Computed values

Formula; Space group; System; Functional; Remark; Substitution energy E_sub [eV]
magnesium aluminum oxide spinel; -; Sn substituting for Mg, 1 out of 8; HSE06; doubtful: two programs disagree under PBEsol; 6.7
Pd₃Ni₅Ge₄; Pm, monoclinic; Pt substituting for Pd (site 1 of 3), 1 out of 6; r2SCAN+SOC; doubtful: it includes the strain energy of another functional's geometry; 0.1